* AlGaP2 [R3m, No. 160], -1.5% biaxial strain in the (0001) plane: GGA-PBE average volume per atom 21 A^3/atom
* tin nitride [P31c, No. 159]: GGA-PBE (remark: doubtful: the gap is so narrow that the bands may be inverted) electron effective mass m* 0.09 mₑ
* Zr2YKO6 [Amm2, No. 38]: GGA-PBEsol theoretical bandgap 3.7 eV
* Co7Ge2Si2 [P3m1, No. 156]: DFT-LDA cell parameter a 3.824 Å, c lattice constant 9.637 Å, density 8.355 g/cm^3, average nearest-neighbour interatomic distance 2.261 Å, minimum first-shell distance around Si 2.215 Å, longest Si–neighbour distance in the first coordination sphere 2.554 Å
* HfSi3O8 [Fmm2, No. 42], at 3 GPa: GGA-PBE theoretical bandgap 4.9 eV
* Sn2CGe [Cm, No. 8]: GGA-PBEsol theoretical bandgap 0.0 eV
* HgCdSeTe [Pmm2], -3% biaxial strain in the (010) plane: r²SCAN average volume per atom 31 A^3/atom
* InFeO3 [P63/mmc], +1.8% shear strain between [0001] and [11-20]: PET-OMat-S (machine-learned potential) total energy per atom referenced to zero strain 0.975 meV per atom, shearing stress 1.421 GPa
* PbCdO2 [P4mm, No. 99]: DFT-LDA (remark: doubtful: the cell is unstable against strain in DFT) single-crystal elastic constant C11 65.05 GPa, single-crystal elastic constant C12 96.49 GPa, single-crystal elastic constant C13 22.57 GPa, single-crystal elastic constant C33 27.71 GPa, single-crystal elastic constant C44 4.60 GPa
* TaZrSi4 [C2/m, No. 12]: SevenNet-0 (machine-learned potential) Hill-averaged shear modulus G_H 47.89 GPa, Young's modulus E in the Hill approximation 129.7 GPa, Poisson's ratio ν_H in the Hill approximation 0.354, longitudinal sound speed in the polycrystalline material 5.623 km/s, polycrystalline shear wave velocity 2.672 km/s, Θ_D (elastic) 356.2 K
* Ge3C [P3m1]: GFN1-xTB (tight binding) average volume per atom 19 A^3/atom
* Sb4S3Te3 [C2/m, No. 12], +2% biaxial strain in the (001) plane, other dimensions held: r2SCAN+D3(BJ) average nearest-neighbour interatomic distance 2.764 Å, minimum first-shell distance around Te 2.976 Å, longest Te–neighbour distance in the first coordination sphere 3.116 Å